Simulation summary

| crystal | system | functional | remark | difference of the Hf 4f binding energy from that of gaseous HfF4 (the solid's counted from the Fermi level, and the gas's from the vacuum level) [eV] |
|---|---|---|---|---|
| amorphous HfO2 between W(110) electrodes with 6.2 more O per nm² | Hf atom (bonded to 8 O at 2.09 to 2.38 Å; 3.0 Å into the amorphous HfO2 from the electrode's outer plane) in a stack | r²SCAN ΔSCF | atoms' shifts narrowly missed their lab check; one small model of the interface; the stack has a lower, rebuilt form; a final state screened by an electron from the metal, up to 1 eV under the poorly screened one; the oxide's binding energies are probably too high | -8.17 |
| TiN(001)/monoclinic HfO2(010)/TiN(001) capacitor with excess oxygen (7.5 atoms/nm²) | Hf atom (bonded to 5 O at 1.99 to 2.13 Å; 2.1 Å from the defect's centre; 3.1 Å into the monoclinic HfO2(010) from the electrode's outer plane) at an O vacancy (1.6 Å into the monoclinic HfO2(010) from the electrode's outer plane) in a stack | LAK ΔSCF on r²SCAN geometries | atoms' shifts narrowly missed their lab check; one small model of the interface; a lower structure may be missing; a final state screened by an electron from the metal, up to 1 eV under the poorly screened one; the oxide's binding energies are probably too high | -8.54 |
| orthorhombic Hf0.5Zr0.5O2 between TiN(111) electrodes with 5.6 more O per nm² | Hf atom (bonded to 1 H at 1.95 Å and 5 O at 2.04 to 2.17 Å; bonded to the added H; 3.0 Å into the orthorhombic Hf0.5Zr0.5O2 from the electrode's outer plane that the polarization points towards) at interstitial H (2.5 Å into the orthorhombic Hf0.5Zr0.5O2 from the electrode's outer plane that the polarization points towards) in a stack | r²SCAN ΔSCF | atoms' shifts narrowly missed their lab check; one small model of the interface; the oxide has a head-to-head domain wall; a final state screened by an electron from the metal, up to 1 eV under the poorly screened one; the oxide's binding energies are probably too high | -8.56 |
| monoclinic HfO2(001) between TaC(001) electrodes | Hf atom (bonded to 4 O at 1.93 to 2.28 Å and 1 C at 2.38 Å; 2.5 Å into the monoclinic HfO2(001) from the electrode's outer plane) in a stack | PBEsol ΔSCF on r²SCAN geometries | atoms' shifts narrowly missed their lab check; one small model of the interface; a final state screened by an electron from the metal, up to 1 eV under the poorly screened one; the oxide's binding energies are probably too high | -8.70 |
| monoclinic HfO2(010) between Pt(111) electrodes | Hf atom (bonded to 6 O at 2.00 to 2.23 Å; 3.0 Å into the monoclinic HfO2(010) from the electrode's outer plane) in a stack | r²SCAN ΔSCF | atoms' shifts narrowly missed their lab check; one small model of the interface; the oxide's binding energies are probably too high | -9.19 |
| amorphous HfO2 between Ru(0001) electrodes | Hf atom (bonded to 7 O at 2.01 to 2.30 Å; 5.2 Å into the amorphous HfO2 from the electrode's outer plane) in a stack | r²SCAN ΔSCF | atoms' shifts narrowly missed their lab check; one small model of the interface; the stack has a lower, rebuilt form; the oxide's binding energies are probably too high | -9.23 |
| amorphous layers of HfO2 and SiO2 between TiN(001) contacts with 1.7 × 10¹⁴ cm⁻² of additional oxygen | Hf atom (bonded to 6 O at 2.00 to 2.25 Å; bonded to the added O; 2.9 Å into the amorphous HfO2 from the electrode's outer plane) at interstitial O (2.0 Å into the amorphous HfO2 from the electrode's outer plane) in a stack | r²SCAN ΔSCF | atoms' shifts narrowly missed their lab check; one small model of the interface; includes a wider rearrangement of the stack; atoms move off their sites; a final state screened by an electron from the metal, up to 1 eV under the poorly screened one; the oxide's binding energies are probably too high | -8.30 |
| monoclinic HfO2(010) between Mo(110) electrodes | Hf atom (bonded to 5 O at 2.05 to 2.30 Å and 2 Mo at 3.13 to 3.42 Å; 2.8 Å into the monoclinic HfO2(010) from the electrode's outer plane) in a stack | r²SCAN ΔSCF | atoms' shifts narrowly missed their lab check; one small model of the interface; a final state screened by an electron from the metal, up to 1 eV under the poorly screened one; the oxide's binding energies are probably too high | -9.13 |